According to ωB97M-V/SMD//B3LYP-D4 with no outer waters, aqueous [Ru(C6H5N3)(H2O)5]³⁺ (octahedral, doublet, ligand bound by 1 ring N, protonated at ring N; ligand, in any protonation state: benzotriazole) has a Wiberg bond order from Ru to the ligand's ring N of 0.52, a lowest Wiberg bond order from Ru to water of 0.33 and a highest Wiberg bond order from Ru to water of 0.40.

At the ωB97M-V/SMD//B3LYP-D4 with no outer waters level, [Ru(C2H3N3)2(H2O)4]³⁺(aq) (octahedral, doublet, ligand bound by 2 ring N, protonated at ring N ×2; ligand, in any protonation state: 1,2,4-triazole) shows a Wiberg bond order from Ru to the ligand's ring N of 0.53, a lowest Wiberg bond order from Ru to water of 0.33 and a highest Wiberg bond order from Ru to water of 0.34.

At the ωB97M-V/SMD//B3LYP-D4 with no outer waters level, [Ru(C3H3NS)(H2O)5]³⁺(aq) (octahedral, doublet, ligand bound by 1 ring N; ligand, in any protonation state: thiazole) shows a Wiberg bond order from Ru to the ligand's ring N of 0.51, a lowest Wiberg bond order from Ru to water of 0.34 and a highest Wiberg bond order from Ru to water of 0.41.